DFT results

Formula, Case, Theory, Remark, Result
OH-terminated amorphous Al₂O₃ (7.2 OH nm⁻²), "MoCl5 adsorbed, surface cell area 1.11 nm²", transition-state theory on optB88-vdW//r²SCAN+rVV10, not checked against measurements; includes a rearrangement of the surface; one patch of a glass that a learned potential made; the reference surface relaxed to a lower form; the slab has a lower form, "Arrhenius activation energy E_a,des for desorption of the intact molecule, T = 250 °C 1.81 eV; log10 of the rate constant for non-dissociative desorption in s⁻¹ at 150 °C -3.9; log10 of the rate constant for non-dissociative desorption in s⁻¹ at 250 °C 0.3; log10 of the rate constant for non-dissociative desorption in s⁻¹ at 350 °C 3.1; log10 of the rate constant for non-dissociative desorption in s⁻¹ at 450 °C 5.1"
clean Mo(110), "MoO2Cl2 adsorbed on a full inhibitor layer of hexanethiol (bound by HexSH → C6H13* + S* + ½ H2; 2.6 per nm²), surface cell area 1.54 nm²", transition-state theory on rev-vdW-DF2//r²SCAN+rVV10, "not checked against measurements; the inhibitors move aside, over an unknown barrier; with estimated vibrations", "Arrhenius activation energy E_a,des for desorption of the intact molecule, T = 400 °C 2.02 eV; log10 of the rate constant for non-dissociative desorption in s⁻¹ at 250 °C -1.3; log10 of the rate constant for non-dissociative desorption in s⁻¹ at 400 °C 3.1; log10 of the rate constant for non-dissociative desorption in s⁻¹ at 550 °C 5.8"
clean Ru(0001), "dichlorobis(cyclopentadienyl)hafnium adsorbed, surface cell area 1.01 nm²", transition-state theory on optB88-vdW//r²SCAN+rVV10, not checked against measurements, "Arrhenius activation energy E_a,des for desorption of the intact molecule, T = 250 °C 1.55 eV; log10 of the rate constant for non-dissociative desorption in s⁻¹ at 150 °C -0.3; log10 of the rate constant for non-dissociative desorption in s⁻¹ at 250 °C 3.3; log10 of the rate constant for non-dissociative desorption in s⁻¹ at 350 °C 5.6; log10 of the rate constant for non-dissociative desorption in s⁻¹ at 450 °C 7.3"
clean Cu(111), "RuO4 adsorbed on a full inhibitor layer of trichloro(propyl)silane (bound by Si(nPr)Cl3 → SiC3H7Cl2* + Cl*; 2.0 per nm²), surface cell area 1.48 nm²", transition-state theory on r²SCAN+rVV10, not checked against measurements; it binds more strongly between the inhibitors; with estimated vibrations, "Arrhenius activation energy E_a,des for desorption of the intact molecule, T = 250 °C 0.57 eV; log10 of the frequency factor for molecular desorption in s⁻¹ at 250 °C 15.4; log10 of the rate constant for non-dissociative desorption in s⁻¹ at 150 °C 8.6; log10 of the rate constant for non-dissociative desorption in s⁻¹ at 250 °C 9.9; log10 of the rate constant for non-dissociative desorption in s⁻¹ at 350 °C 10.8"
"amorphous Si₃N₄, surface groups: 4.3 NH₂/nm² + 4.3 NH/nm²", "HfCl4 adsorbed on a full inhibitor layer of butanoic acid (bound by nPrCOOH + NH2* → C4H7O2* + NH3; 4.3 per nm²), surface cell area 1.16 nm²", transition-state theory on r²SCAN+rVV10, not checked against measurements; one patch of a glass that a learned potential made; the slab has a lower form; with estimated vibrations, "Arrhenius activation energy E_a,des for desorption of the intact molecule, T = 250 °C 1.20 eV; log10 of the frequency factor for molecular desorption in s⁻¹ at 250 °C 18.8; log10 of the rate constant for non-dissociative desorption in s⁻¹ at 150 °C 4.5; log10 of the rate constant for non-dissociative desorption in s⁻¹ at 250 °C 7.2; log10 of the rate constant for non-dissociative desorption in s⁻¹ at 350 °C 9.1"
"methylated a-SiO₂ representing SiOCH, with surface densities of 2.8 nm⁻² for Si-CH₃ and 1.4 nm⁻² for OH", "MoO2Cl2 adsorbed on a full inhibitor layer of butylphosphonic acid (bound by BuPO3H2 + OH* → PC4H10O3* + H2O; 0.7 per nm²), surface cell area 1.45 nm²", transition-state theory on optB88-vdW//r²SCAN+rVV10, not checked against measurements; one patch of a glass that a learned potential made; the slab may have a lower form; with estimated vibrations, "Arrhenius activation energy E_a,des for desorption of the intact molecule, T = 400 °C 0.83 eV; log10 of the rate constant for non-dissociative desorption in s⁻¹ at 250 °C 9.3; log10 of the rate constant for non-dissociative desorption in s⁻¹ at 400 °C 11.1; log10 of the rate constant for non-dissociative desorption in s⁻¹ at 550 °C 12.2"
"hydroxylated ZrO₂(1̄11) in the monoclinic phase, with 4.5 bridging OH/nm²", "MoCl5 adsorbed on a full inhibitor layer of aniline (bound by aniline + OH* → C6H6N* + H2O; 2.3 per nm²), less one molecule per cell,, surface cell area 1.33 nm²", transition-state theory on r²SCAN+rVV10, not checked against measurements; with estimated vibrations, "Arrhenius activation energy E_a,des for desorption of the intact molecule, T = 400 °C 2.57 eV; log10 of the frequency factor for molecular desorption in s⁻¹ at 400 °C 17.8; log10 of the rate constant for non-dissociative desorption in s⁻¹ at 250 °C -7.0; log10 of the rate constant for non-dissociative desorption in s⁻¹ at 400 °C -1.5; log10 of the rate constant for non-dissociative desorption in s⁻¹ at 550 °C 2.0"
"TiN (100), bare", "trichloro(propyl)silane adsorbed, surface cell area 1.16 nm²", transition-state theory on optB88-vdW//r²SCAN+rVV10, not checked against measurements, "Arrhenius activation energy E_a,des for desorption of the intact molecule, T = 250 °C 1.71 eV; log10 of the rate constant for non-dissociative desorption in s⁻¹ at 150 °C -1.7; log10 of the rate constant for non-dissociative desorption in s⁻¹ at 250 °C 2.2; log10 of the rate constant for non-dissociative desorption in s⁻¹ at 350 °C 4.9; log10 of the rate constant for non-dissociative desorption in s⁻¹ at 450 °C 6.7"